Simulation summary

Calculations on TmAu3 (Pmmn, No. 59) with r2SCAN (remark: 4f moments left out) yield a net magnetic moment of 0.00 μB per atom.
Calculations on ZnHfN2 (I-42d, No. 122) with r2SCAN yield a net magnetic moment of 0.00 μB per atom.
With r2SCAN, we obtain for FeC2N4H2 (Pnnm, No. 58) a net magnetic moment of 0.00 μB per atom.
With r2SCAN, we obtain for MgMnF6 (R-3, No. 148) (remark: the magnetic order is undecided) a net magnetic moment of 0.38 μB per atom.
With PBE, we obtain for TiRh7 (Fm-3m) a net magnetic moment of 0.00 μB per atom.
With r2SCAN+rVV10, we obtain for KTl2O2F3 (R-3m, No. 166) a net magnetic moment of 0.00 μB per atom.
With r2SCAN, we obtain for Sr3WO6 (tristrontium tungstate) (Fm-3m, No. 225) a net magnetic moment of 0.00 μB per atom.
With r2SCAN+rVV10, we obtain for Cd2As3I (C2/c, No. 15) a net magnetic moment of 0.00 μB per atom.
With PBE, we obtain for Cs2BaI4 (Imma, No. 74) a net magnetic moment of 0.00 μB per atom.
Calculations on KTlTe2 (I4/mcm, No. 140) with r2SCAN yield a net magnetic moment of 0.00 μB per atom.
Calculations on Yb3TlH (Pm-3m, No. 221) with r2SCAN yield a net magnetic moment of 0.00 μB per atom.
Calculations on Rb2BaAu4Te4 (Pmm2, No. 25) with r2SCAN yield a net magnetic moment of 0.00 μB per atom.
Calculations on Cu3ZrF13 (Cm) with r2SCAN yield a net magnetic moment of 0.35 μB per atom.
With r2SCAN+U, we obtain for KMn2F6 (Fm-3m, No. 225) a net magnetic moment of 1.00 μB per atom.
Calculations on SmMg5Tl3 (Amm2) with r2SCAN (remark: 4f moments left out) yield a net magnetic moment of 0.00 μB per atom.
With r2SCAN+rVV10, we obtain for Tl2HgO2 (C2/m) a net magnetic moment of 0.00 μB per atom.
Calculations on KBaAg4 (P6/mmm, No. 191) with r2SCAN yield a net magnetic moment of 0.00 μB per atom.
Calculations on K4NiO4 (P-1) with r2SCAN yield a net magnetic moment of 0.00 μB per atom.
Calculations on UOs (I213) with r2SCAN yield a net magnetic moment of 0.00 μB per atom.
With r2SCAN, we obtain for MgTi2CrPt4 (I4/mmm, No. 139) a net magnetic moment of 0.27 μB per atom.
Calculations on Na2MnSnS4 (P2/m, No. 10) with r2SCAN yield a net magnetic moment of 0.00 μB per atom.
Calculations on CsK2ScV2O8 (P-3m1, No. 164) with r2SCAN+rVV10 yield a net magnetic moment of 0.00 μB per atom.
With r2SCAN, we obtain for Sr4Hg3Tl (P4/mmm, No. 123) a net magnetic moment of 0.00 μB per atom.
Calculations on CsMnF4 (P4/mbm, No. 127) with r2SCAN+U+rVV10 (remark: the magnetic order is undecided) yield a net magnetic moment of 0.67 μB per atom.
With r2SCAN+D4, we obtain for CuSe2Cl (P21/c, No. 14) a net magnetic moment of 0.00 μB per atom.
With r2SCAN+rVV10, we obtain for Li2SnN2 (P-3m1) a net magnetic moment of 0.00 μB per atom.
With r2SCAN, we obtain for Mn3FePt5Ga (P4/nmm, No. 129) a net magnetic moment of 0.00 μB per atom.
With r2SCAN, we obtain for LiGdO2 (Cmc21) a net magnetic moment of 0.00 μB per atom.
With r2SCAN+rVV10, we obtain for ScNiBC (P4/nmm) a net magnetic moment of 0.00 μB per atom.
Calculations on Ni4P (Cmcm, No. 63) with PBE yield a net magnetic moment of 0.00 μB per atom.
With r2SCAN, we obtain for MnHfF6 (R-3, No. 148) a net magnetic moment of 0.00 μB per atom.
With r2SCAN, we obtain for CeNiGa2 (Cmmm) a net magnetic moment of 0.00 μB per atom.